With r2SCAN+rVV10, we obtain for an unsupported 6-cation-layer Hf0.5Zr0.5O2 (001) slab cleaved from the monoclinic P21/c phase (Hf and Zr in alternate planes, 2×1 cell, bare, doped with 1 Ti for Hf per 53 Å² cell, dopants in the outermost cation layer at the face with the lower vacuum level before doping) (remark: this method missed its lab check; includes a lasting rearrangement of the host) an energy change on moving Ti from the slab centre to this site (negative if favourable) of -0.798 eV per Ti. Calculations on a free-standing (111) film of 6 cation layers cut from polar orthorhombic (Pca21) ZrO2 (polar axis c, with 1 × (OH⁻ added on the positive face and H⁺ added on the negative face), doped with 1 Ti for Zr per 46 Å² cell, dopants in the outermost cation layer at the polarization's positive face) with LDA on r2SCAN+rVV10 geometries (remark: the same calculation in r2SCAN+rVV10 missed its lab check) yield an energy change on moving Ti from the slab centre to this site (negative if favourable) of -0.355 eV per Ti.